{"compound": "gas-phase ligand exchange Rh(MeCp)(chd) + AlCl3 → Rh(chd)Cl + Al(MeCp)Cl2", "system": "chd: 1,3-cyclohexadiene", "method": "ωB97X-D3(BJ)", "R_Rh–C (reacting bond in reactant 1) [Å]": 2.20, "Rh–C Mayer bond order in the first reactant (reacting bond)": 1.85, "atomic charge of Rh in the first reactant from Hirshfeld population analysis [e]": 0.33, "length of the reacting Al–Cl bond in the second reactant [Å]": 2.07, "Mayer bond order of the reacting Al-Cl bond in the second reactant": 1.27, "Hirshfeld (stockholder) charge of aluminum in the second reactant [e]": 0.54}